V6AgSe8 (#148) by DFT-PBEsol => D(E) averaged from about 0.4 eV below to about 0.4 eV above EF 0.806 states/eV per atom, isotropic shear modulus μ (Hill approximation) 26.48 GPa, VRH-averaged elastic modulus E 71.30 GPa, c11 99.62 GPa, c12 50.54 GPa, c13 56.34 GPa
Co3Sn4 (#166) by PBEsol+SOC => D(E) averaged from about 0.2 eV below to about 0.2 eV above EF 0.517 states/eV per atom, largest local magnetic moment (spin contribution) 0.817 Bohr magnetons, maximum magnitude of the site-projected orbital moment 0.060 Bohr magnetons
Ni7Mg (#225), +1% biaxial strain in (001), no Poisson relaxation by PBEsol+DMFT => largest long-lived d-shell local moment in the paramagnetic state 0.277 Bohr magnetons, max. instantaneous d moment 1.031 Bohr magnetons, quasiparticle mass enhancement 1/Z 2.200
C2H6Cd (P21/c) by r2SCAN+D3(BJ)-ATM => electron effective mass m* 0.94 m₀
TaCo5Al4 (#123) by OFR2 => D(E) averaged from about 0.2 eV below to about 0.2 eV above EF 0.383 states/eV per atom
YbCoIn2 (#63) by DFT-PBEsol => calculated VBM–CBM gap 0.00 eV
PbCdSe2 (#186), uniaxial [11-20] strain of -4.5% by DFT (r2SCAN) => calculated VBM–CBM gap 1.21 eV
Ga3AlBSb5 (#160), (0001) in-plane biaxial strain of +3% by DFT (LDA) => D(E) averaged from about 0.2 eV below to about 0.2 eV above EF 0.056 states/eV per atom
Nb2Sn3SSe9 (#156) by r2SCAN+rVV10 => formation energy -0.62 eV/atom
GdCoPbSi2 (#39), at p = 5 GPa by hybrid DFT (HSE06) => V/N 17.9 A^3/atom
ordered Mg0.5Cd0.5S (#164) by MACE-MPA-0 (machine-learned potential) => K0 75 GPa
Y4PdPtAl2 (Pmm2) by PET-OMat-S (machine-learned potential) => formation energy -0.74 eV/atom
CuTl5 (#123), fixed CuIn5 cell by DFT-PBEsol (remark: doubtful) => D(E) averaged from about 0.2 eV below to about 0.2 eV above EF 0.399 states/eV per atom
CdGa3 (#65), uniaxial [010] strain of +2% by SevenNet-0 (machine-learned potential) (remark: doubtful: it relaxed to a cell whose proportions differ from the given one's by over 8%) => E_strained − E_unstrained 0.011 meV atom⁻¹, σ (uniaxial, tension positive) 0.005 GPa
NaAlSe2 (#122) by PET-OMat-S+D3(BJ) (machine-learned potential) (remark: doubtful: it relaxed to a cell whose proportions differ from the given one's by over 8%) => formation energy -1.02 eV/atom
CdCoO2 (#129) by SOGGA (remark: not the ground state) => D(E) averaged from about 0.2 eV below to about 0.2 eV above EF 0.771 states/eV per atom, spin polarization near the Fermi level -94.24 %, largest local magnetic moment (spin contribution) 2.589 Bohr magnetons